ErLiSe2 (R-3m, rhombohedral); MACE-MPA-0 (machine-learned potential); atomic volume 23 Å^3/atom
VAg2O2F (P-1, triclinic); PBE+U; atomic volume 14 Å^3/atom
MnNaP (P4/nmm, tetragonal); DFT (PBE); atomic volume 17 Å^3/atom
CrMoN2 (P-3m1), -0.75% biaxial strain in the (11-20) plane; MACE-MPA-0 (machine-learned potential); atomic volume 9 Å^3/atom